First-principles data

When the (101) surface of La3SnC [Pnma] is calculated with DFT-r2SCAN, the E_surf is 0.81 J m⁻². We ran r²SCAN+rVV10 on Ba₂Sr₂ZrW₃O₆N₆ [#5] and found that its bulk modulus is 166 GPa.